DFT results

- hafnium(IV) silicate [I41/amd, No. 141], F-on-O substitution complexed with a Ti-on-Hf substitution (FO–TiHf), charge 0, spin 1/2, about Cs symmetry, nucleus: O with 1 Si at 1.63 Å, 1 Ti at 2.11 Å and 1 Hf at 2.25 Å, 2.11 Å from the atom with the most spin, mean of 2 alike: DFT-HSE06 (remark: the sign means little, as η is near 1) quadrupole coupling eQVzz/h of ¹⁷O -3.14 MHz, field-gradient asymmetry η 0.91
- monoclinic HfO2 [P21/c], C on O's site next to La on Hf's site, charge 0, spin 1/2, on the O site with 4 Hf at a mean 2.20 Å, about C1 symmetry, nucleus: O with 4 Hf at 2.20 to 2.22 Å, 2.7 Å from the atom with the most spin: r2SCAN on HSE06 geometries quadrupole coupling eQVzz/h of ¹⁷O 0.68 MHz, net spin on the atom (in its Voronoi cell) 0.013 electrons
- α-aluminum(III) oxide, Ga-on-Al substitution complexed with a La-on-Al substitution (GaAl–LaAl), charge -1, spin 1/2, about C1 symmetry, nucleus: O with 3 Al at 1.81 to 1.92 Å and 1 Ga at 1.98 Å, 1.98 Å from the atom with the most spin: r2SCAN on HSE06 geometries (remark: this charge is never the stable one) quadrupole coupling eQVzz/h of ¹⁷O 1.86 MHz, net spin on the atom (in its Voronoi cell) 0.112 electrons